DFT-r2SCAN gives tetragonal U2N2Te (I4/mmm, no. 139) a theoretical band gap of the insulating spin channel of 2.00 eV.